DFT (r2SCAN) run on orthorhombic Ir₃Si₄(0 1 1) surface (Pnma), Si-terminated, with Si beneath finished: workfunction = 4.81 eV
DFT (r2SCAN) run on tetragonal Ba₂NbO₄(1 0 3) surface (I4/mmm), O-terminated, with Ba beneath finished: workfunction = 3.06 eV
DFT (r2SCAN) run on half-Heusler BiMgNi(1 1 1) surface (F4̄3m), Mg-terminated, with Ni beneath finished: workfunction = 3.07 eV
DFT (r2SCAN) run on Sr2Pd3P3 (Immm), (010) surface, ending in Sr2Pd3P3 over Sr2Pd3P3 finished: workfunction = 3.70 eV
DFT (r2SCAN) run on cubic Gd₃OSc(1 1 0) surface (Pm3̄m), terminated by 2 Gd, with GdScO beneath finished: workfunction = 2.87 eV
r2SCAN+rVV10 run on orthorhombic Bi₂La₅Si₂(0 0 1) surface (Cmce), terminated by 2 La, with Si beneath finished: workfunction = 2.47 eV
DFT (r2SCAN) run on orthorhombic LaNi₄Sn(0 1 0) surface (Cmmm), LaSn-terminated, with Ni beneath finished: workfunction = 3.34 eV
DFT (r2SCAN) run on NbMnP (Pnma), (210) surface, ending in P over Nb finished: workfunction = 4.29 eV
DFT (r2SCAN) run on tetragonal Bi₂FeO₆(1 0 1) surface (P4₂/mnm), O-terminated, with BiO and BiO beneath finished: workfunction = 5.88 eV
DFT (r2SCAN) run on FeSi-type OsSi (P213), (111) surface, ending in Si over 3 Os finished: workfunction = 5.19 eV
DFT (r2SCAN) run on BaIr2GaP (I4mm), (103) surface, ending in Ir over P finished: workfunction = 3.73 eV
DFT (r2SCAN) run on hexagonal NSn₃Zr₅(101̄1) surface (P6₃/mcm), terminated by a half layer of ZrSn, with ZrSn and ZrSn beneath finished: workfunction = 3.79 eV